Computed values

ωB97X-D3(BJ) gives gaseous GeMeF3⁻ (doublet, anion of: trifluoro(methyl)germane) a Hirshfeld charge on the Ge atom of 0.26 e, a Hirshfeld charge on the methyl ligand of -0.19 e, a least positive Hirshfeld charge on one F atom of -0.37 e, a most positive Hirshfeld charge on one F atom of -0.32 e, a Hirshfeld spin population on the Ge atom of 0.63 and a Hirshfeld spin population on the methyl ligand of 0.09.
ωB97X-D3(BJ) predicts that gaseous GeH2Me2⁺ (doublet, cation of: dimethylgermane) has a Hirshfeld charge on the Ge atom of 0.56 e, a Hirshfeld charge on each lone H on the central Ge of 0.01 e, a least positive Hirshfeld charge on one methyl ligand of 0.09 e, a most positive Hirshfeld charge on one methyl ligand of 0.34 e, a Hirshfeld spin population on the Ge atom of 0.23 and a Hirshfeld spin population on each lone H on the central Ge of 0.02.
ωB97X-D3(BJ) gives gaseous GeEtCl2⁻ (singlet, anion of: dichloro(ethyl)germanium) a Hirshfeld charge on the Ge atom of 0.01 e, a Hirshfeld charge on the ethyl ligand of -0.30 e and a Hirshfeld charge on each Cl atom of -0.36 e.
ωB97X-D3(BJ) predicts that gaseous GeCl2 (name: germanium dichloride) has a Hirshfeld charge on the Ge atom of 0.37 e and a Hirshfeld charge on each Cl atom of -0.19 e.
ωB97X-D3(BJ) predicts that gaseous GeCl3⁺ (singlet, cation of: trichlorogermyl radical) has a Hirshfeld charge on the Ge atom of 0.68 e and a Hirshfeld charge on each Cl atom of 0.10 e.
ωB97X-D3(BJ) predicts that gaseous GeO⁺ (doublet, cation of: germanium monoxide) has a Hirshfeld charge on the Ge atom of 1.06 e, a Hirshfeld charge on the O atom of -0.06 e, a Hirshfeld spin population on the Ge atom of 0.07 and a Hirshfeld spin population on the O atom of 0.93.
ωB97X-D3(BJ) gives gaseous GeMe3(acac)⁺ (doublet, in loosely held pieces, cation of: (acetylacetonato)trimethylgermane) a Hirshfeld charge on the Ge atom of 0.58 e and a Hirshfeld spin population on the Ge atom of 0.06.
ωB97X-D3(BJ) gives gaseous Ge(OH)(dmap) (name: (1-dimethylamino-2-propoxo)(hydroxo)germanium) a Hirshfeld charge on the Ge atom of 0.23 e, a Hirshfeld charge on the hydroxo ligand of -0.23 e and a Hirshfeld charge on the 1-dimethylamino-2-propoxo ligand of 0.01 e.
ωB97X-D3(BJ) gives gaseous GeCl(NH2)⁺ (doublet, cation of: amidochlorogermanium) a Hirshfeld charge on the Ge atom of 0.76 e, a Hirshfeld charge on the Cl atom of 0.09 e, a Hirshfeld charge on the amido ligand of 0.15 e, a Hirshfeld spin population on the Ge atom of 0.67, a Hirshfeld spin population on the Cl atom of 0.21 and a Hirshfeld spin population on the amido ligand of 0.12.
ωB97X-D3(BJ) predicts that gaseous GeCl3(OSiMe3) (name: trichloro(trimethylsiloxy)germane) has a Hirshfeld charge on the Ge atom of 0.50 e, a Hirshfeld charge on each Cl atom of -0.11 e and a Hirshfeld charge on the trimethylsiloxo ligand of -0.15 e.
ωB97X-D3(BJ) gives gaseous GeCl3(NC4H8) (name: trichloro(pyrrolidino)germane) a Hirshfeld charge on the Ge atom of 0.45 e, a least positive Hirshfeld charge on one Cl atom of -0.15 e, a most positive Hirshfeld charge on one Cl atom of -0.12 e and a Hirshfeld charge on the pyrrolidino ligand of -0.05 e.
ωB97X-D3(BJ) gives gaseous GeClBr2⁻ (singlet, anion of: dibromochlorogermyl radical) a Hirshfeld charge on the Ge atom of 0.06 e, a Hirshfeld charge on the Cl atom of -0.34 e and a Hirshfeld charge on each Br atom of -0.36 e.
ωB97X-D3(BJ) gives gaseous Ge(allyl)2 (name: bis(allyl)germanium) a Hirshfeld charge on the Ge atom of 0.16 e, a least positive Hirshfeld charge on one allyl ligand of -0.14 e and a most positive Hirshfeld charge on one allyl ligand of -0.02 e.
ωB97X-D3(BJ) predicts that gaseous GeMe3(tBu)⁺ (doublet, cation of: (tert-butyl)trimethylgermane) has a Hirshfeld charge on the Ge atom of 0.51 e, a Hirshfeld charge on each methyl ligand of 0.02 e, a Hirshfeld charge on the tert-butyl ligand of 0.43 e, a Hirshfeld spin population on the Ge atom of 0.20, a Hirshfeld spin population on each methyl ligand of 0.03 and a Hirshfeld spin population on the tert-butyl ligand of 0.70.
ωB97X-D3(BJ) predicts that gaseous GeCl4(NMe3)⁺ (doublet, in loosely held pieces, cation of: tetrachloro(trimethylamine)germanium) has a Hirshfeld charge on the Ge atom of 0.43 e, a least positive Hirshfeld charge on one Cl atom of -0.09 e, a most positive Hirshfeld charge on one Cl atom of -0.04 e, a Hirshfeld spin population on the Ge atom of 0.00 and a Hirshfeld spin population on each Cl atom of 0.00.
ωB97X-D3(BJ) gives gaseous GeClBr3⁻ (doublet, anion of: tribromochlorogermane) a Hirshfeld charge on the Ge atom of 0.20 e, a Hirshfeld charge on the Cl atom of -0.26 e, a least positive Hirshfeld charge on one Br atom of -0.34 e, a most positive Hirshfeld charge on one Br atom of -0.26 e, a Hirshfeld spin population on the Ge atom of 0.31 and a Hirshfeld spin population on the Cl atom of 0.06.
ωB97X-D3(BJ) predicts that gaseous Ge(OMe)4⁺ (doublet, cation of: tetramethoxygermane) has a Hirshfeld charge on the Ge atom of 0.72 e, a least positive Hirshfeld charge on one methoxo ligand of -0.03 e, a most positive Hirshfeld charge on one methoxo ligand of 0.39 e, a Hirshfeld spin population on the Ge atom of 0.01, a lowest Hirshfeld spin population on one methoxo ligand of 0.01 and a highest Hirshfeld spin population on one methoxo ligand of 0.95.
ωB97X-D3(BJ) gives gaseous Ge(vinyl)4⁺ (doublet, rearranged, cation of: tetravinylgermane) a Hirshfeld charge on the Ge atom of 0.54 e and a Hirshfeld spin population on the Ge atom of 0.09.
ωB97X-D3(BJ) predicts that gaseous GeCl2(NMe2) (name: dichloro(dimethylamido)germanium) has a Hirshfeld charge on the Ge atom of 0.36 e, a Hirshfeld charge on each Cl atom of -0.17 e, a Hirshfeld charge on the dimethylamido ligand of -0.03 e, a Hirshfeld spin population on the Ge atom of 0.50, a Hirshfeld spin population on each Cl atom of 0.12 and a Hirshfeld spin population on the dimethylamido ligand of 0.27.
ωB97X-D3(BJ) predicts that gaseous Ge(vinyl)2 (name: divinylgermanium) has a Hirshfeld charge on the Ge atom of 0.25 e and a Hirshfeld charge on each vinyl ligand of -0.12 e.
ωB97X-D3(BJ) predicts that gaseous GeHEt2⁻ (singlet, anion of: diethylhydridogermanium) has a Hirshfeld charge on the Ge atom of -0.22 e, a Hirshfeld charge on the lone H on the central Ge of -0.16 e and a Hirshfeld charge on each ethyl ligand of -0.31 e.
ωB97X-D3(BJ) predicts that gaseous GeF4(py)⁻ (doublet, anion of: tetrafluoro(pyridine)germanium) has a Hirshfeld charge on the Ge atom of 0.58 e, a least positive Hirshfeld charge on one F atom of -0.30 e, a most positive Hirshfeld charge on one F atom of -0.29 e, a Hirshfeld charge on the pyridine ligand of -0.39 e, a Hirshfeld spin population on the Ge atom of 0.03 and a Hirshfeld spin population on each F atom of 0.00.
ωB97X-D3(BJ) predicts that gaseous GeH3I⁺ (doublet, cation of: iodogermane) has a Hirshfeld charge on the Ge atom of 0.44 e, a Hirshfeld charge on each H atom of 0.01 e, a Hirshfeld charge on the I atom of 0.53 e, a Hirshfeld spin population on the Ge atom of 0.02, a Hirshfeld spin population on each H atom of 0.00 and a Hirshfeld spin population on the I atom of 0.95.
ωB97X-D3(BJ) gives gaseous GeMe3(OSiH3)⁺ (doublet, cation of: trimethyl(siloxy)germane) a Hirshfeld charge on the Ge atom of 0.61 e, a least positive Hirshfeld charge on one methyl ligand of 0.08 e, a most positive Hirshfeld charge on one methyl ligand of 0.30 e, a Hirshfeld charge on the siloxo ligand of -0.07 e, a Hirshfeld spin population on the Ge atom of 0.14 and a lowest Hirshfeld spin population on one methyl ligand of 0.05.